Simulation summary

HF2⁻-mediated Si–O bond scission in the SiO2 model cluster SiF3-OSi(OH)3 in water (4 extra explicit H2O, [etchant] = 1 M, associative pathway) was studied in ωB97M-V/SMD//B3LYP-D4 (remark: this method missed its lab check; the change with temperature is unreliable), where its Gibbs free energy barrier at 80 °C (largest rise from the reactants or any preceding minimum) equals 22.3 kJ mol⁻¹ and its lg(k/s⁻¹) per bond from Eyring theory at 80 °C and c(etchant) = 1 mol/L equals 9.6.